Formula  Symmetry  Case  Theory  Result
CuO7P2Pd  C2/c  T = 600 K  DFT-r2SCAN  50% thermal conductivity accumulation frequency at 100 nm grain size 62 cm⁻¹; 90% thermal conductivity accumulation frequency at 100 nm grain size 246 cm⁻¹
La2NSeF  C2/m  at 300 K  DFT-r2SCAN  phonon thermal conductivity (κph) 3.5 W m-1 K-1; monoisotopic lattice thermal conductivity 3.5 W m-1 K-1; lattice contribution to the thermal conductivity with 100 nm grains 2.6 W m-1 K-1; phonon thermal diffusivity Dph 2.1 mm²/s; isochoric volumetric heat capacity 1.69 MJ/(m³ K); anharmonic phonon linewidth as a percentage of phonon frequency (weighted by heat capacity) 2.0
I4Tl2Zn  P2_1  -  r2SCAN+rVV10 and r2SCAN  strongest IR peak position 176 cm⁻¹; IR intensity of the most intense mode 96.8 km/mol; total intensity of the IR-active modes 524 km/mol; maximum polar-mode LO frequency ωLO 190 cm⁻¹
Na(C2H5O2N)(NO3) (glycine sodium nitrate)  Cc  hole-type charge carriers  r2SCAN with spin–orbit coupling  maximum PF/τ at 300 K 8.0 ×10¹⁰ W/(m K² s); maximum PF/τ at 600 K 10 ×10¹⁰ W/(m K² s); maximum PF/τ at 900 K 10 ×10¹⁰ W/(m K² s)
Al11O15N  P1  at 300 K  DFT-r2SCAN  κ_lat (a axis) 29 W m-1 K-1; lattice contribution to the b-axis thermal conductivity 29 W m-1 K-1; κ_lat (c axis) 27 W m-1 K-1
Li3O6SbZn2  C2/m  hole-type charge carriers  HSE06 with spin–orbit coupling  maximum PF/τ at 300 K 25 ×10¹⁰ W/(m K² s); maximum PF/τ at 600 K 46 ×10¹⁰ W/(m K² s); maximum PF/τ at 900 K 54 ×10¹⁰ W/(m K² s)
Cu2GaAlSe2S2  C2  -  DFT-r2SCAN  C11 134 GPa; C12 65.1 GPa; C13 36.2 GPa; C22 109 GPa; C23 64.0 GPa; C33 133 GPa
Zn2Sn2Sb3P  C2  at 600 K  r2SCAN+rVV10  phonon thermal conductivity (κph) 4.7 W m-1 K-1; monoisotopic lattice thermal conductivity 4.8 W m-1 K-1; lattice contribution to the thermal conductivity with 100 nm grains 2.6 W m-1 K-1; phonon thermal diffusivity Dph 3.3 mm²/s; isochoric volumetric heat capacity 1.43 MJ/(m³ K); anharmonic phonon linewidth as a percentage of phonon frequency (weighted by heat capacity) 2.1